reduced-density amorphous SiO₂, one H2 molecule | transition-state theory on r2SCAN on r2SCAN+rVV10 geometries (remark: not checked against measurements; the glass is a bond-switching model; may be far too high, as there is hardly a barrier; uncertain by an order of magnitude or more; a real film may be far more permeable; in some cells the top is approximate, as no saddle converged, or one of the path's saddles is unconfirmed, so the barrier may be too low) | median log10 gas permeability over 5 cells (mol·m⁻¹·s⁻¹·Pa⁻¹, dilute limit, 25 °C) -13.3 | median log10 gas permeability over 5 cells (mol·m⁻¹·s⁻¹·Pa⁻¹, dilute limit, 200 °C) -12.8 | median log10 gas permeability over 5 cells (mol·m⁻¹·s⁻¹·Pa⁻¹, dilute limit, 400 °C) -12.5 | median log10 gas permeability over 5 cells (mol·m⁻¹·s⁻¹·Pa⁻¹, dilute limit, 900 °C) -12.1
reduced-density amorphous InGaZnO₄ (ρ = 5.53 g cm⁻³), O atom (bonded to 2 In and 1 Ga; 2.69 Å from the defect) at an O vacancy holding one H (charge +1; as H on metal; the missing O was bonded to 1 In, 1 Ga and 2 Zn; nearest metals Ga at 1.9 Å, Zn at 2.0 Å, In at 2.3 Å, Zn at 2.6 Å and Ga at 3.5 Å) | DFT (r2SCAN) (remark: not checked against measurements; a learned potential made the glass; without the cell's charged background, about 0.2 eV higher per unit of positive charge; with the core hole its sign may differ) | initial-state O 1s binding energy relative to the average for oxygen in the defect-free film 0.21 eV | initial-state ΔBE(O 1s) vs. the same atom without the defect 0.03 eV
dangling bond of Si3≡Si• type near the Si(001)/Al₂O₃ interface, 0.5 Å into the Si from interface 2, the lower (001) face of Si against Al2O3, total charge +1, reaction: Si-H + H in a bond of the channel → bare Si + H2 | DFT (r2SCAN) (remark: one path at one site in one model; the same calculation in HSE06 missed its lab check) | initial-state energy relative to the isolated neutral dangling bond, gas-phase H₂ and a hole at the Si valence-band maximum -0.13 eV | ETS − [E(DB⁰) + E(H₂, gas) + E(h⁺ at Si VBM)] 0.70 eV | product-state energy referenced to the neutral dangling bond alone, gaseous H₂ and a hole at the valence band edge of Si 0.18 eV
O vacancy with added H near the interface of SiO2 on the polar faces of 4H-SiC, 0.9 Å into the a-SiO₂ from interface 1, (0001) Si face of 4H-SiC in contact with SiO₂ | DFT (r2SCAN) (remark: one site in one model; not checked against measurements) | energy required to remove the H atom to a free neutral atom at fixed defect charge +1 4.01 eV | binding energy relative to an isolated H atom (positive if bound) with the Fermi level at the 4H-SiC valence band maximum 3.45 eV
bare Cu(111), reaction Ru(tmm)(CO)3 → Ru(CO)3* + tmm* (Ru(tmm)(CO)3 = tricarbonyl(trimethylenemethane)ruthenium) at a full inhibitor layer of aniline (bound by aniline → C6H6N* + ½ H2; 5.4 per nm²), 1.48 nm² cell, gas at 10 Pa | transition-state theory on rev-vdW-DF2//r2SCAN+rVV10 (remark: not checked against measurements; a structure isn't fully relaxed; a surface atom is drawn up, over an unknown barrier; from a constrained structure, not a true saddle; its electronic state is in doubt; the final products' energy is unknown; with estimated vibrations) | log10 of the net rate per site in s⁻¹ at 150 °C, ignoring competing reactions -37.8 | log10 of the net rate per site in s⁻¹ at 250 °C, ignoring competing reactions -30.6 | log10 of the net rate per site in s⁻¹ at 350 °C, ignoring competing reactions -25.8
Zr substituting for Ga at the 180° domain wall on (101̄0) in wurtzite GaN, IDB*-type inversion domain wall (zigzag), defect in the +1 charge state, areal defect density 1/99 Å⁻², flat-wall migration | r2SCAN on r2SCAN+rVV10 geometries (remark: not checked against measurements) | ΔE‡ for motion of the undefected domain wall, same area of wall 3.418 eV
BaSnO₃ perovskite, (110) film at 0% biaxial strain, space group Pm-3m | r2SCAN+rVV10 (remark: not checked against measurements) | average distance from Ba to its bonded neighbors 2.914 angstrom | length of the shortest bond to any barium atom 2.914 angstrom | effective coordination number of Ba 12.0 | largest Ba displacement magnitude u_max from ideal positions 0.00 angstrom | average distance from Sn to its bonded neighbors 2.060 angstrom | length of the shortest bond to any tin atom 2.060 angstrom
interstitially dissolved C at the 61.9° Σ17 asymmetric boundary between (1 5̄ 5) and (7̄ 1̄ 1) grain faces in bcc Mo, 64 sites prescreened with a machine-learned potential, this one at rank 27 from the most stable, 0.71 solute atoms per square nanometre | DFT (r2SCAN) (remark: not checked against measurements) | energy change on moving the solute from its most stable site in bulk Mo to this site (negative if bound) -0.93 eV
monoclinic zirconium oxide, As_Zr center, charge -2, spin 1/2, about C1 symmetry, nucleus: O with 2 Zr at 1.97 to 1.98 Å, 2.61 Å from the atom with the most spin | DD-PBE0 on HSE06 geometries (remark: this charge is never the stable one) | ¹⁷O A_iso -31.3 MHz | uniaxial hyperfine constant b of the oxygen-17 nucleus (A∥ = a + 2b) -4.37 MHz | ¹⁷O nuclear quadrupole coupling e²Qq/h 0.87 MHz | integrated spin magnetization in the atom's Voronoi volume 0.039 electrons
amorphous oxide with a metal composition of In:Ga:Zn = 1:2:1, In atom (neighbours O at 2.02, 2.05, 2.23, 2.29, 2.33 and 2.60 Å; nearest metal Ga at 3.24 Å; 2.66 Å from the defect) at interstitial H (charge +1; as a hydroxyl; nearest metals Ga at 2.5 Å, In at 2.7 Å, Zn at 2.7 Å, In at 2.9 Å and Ga at 2.9 Å) | HSE06 on r2SCAN geometries (remark: such values missed their lab check, which had only other elements; a learned potential made the glass) | C_Q(¹¹⁵In) -424 MHz | asymmetry parameter η of the electric field gradient tensor 0.31
clean (101)-oriented anatase-type TiO₂ surface, Cl atom (in Cl3MoO; bonded to Mo; Cl-Mo 2.25 Å) of reacted MoOCl4 (split into Cl3MoO (on O and Ti) and Cl (on Ti)), surface coverage 0.86 nm⁻² | HSE06 ΔSCF on r2SCAN+rVV10 geometries (remark: its lab check passed, but had no case like this; other products may be lower) | Cl 2p3/2 core-electron binding energy (CEBE) from the adsorbate-free substrate's vacuum level on a scale anchored to one measured line 204.49 eV
gaseous SeO3, name: selenium trioxide | ωB97M-V without VV10//ωB97X-D3(BJ) | permanent dipole moment (PDM) 0.00 D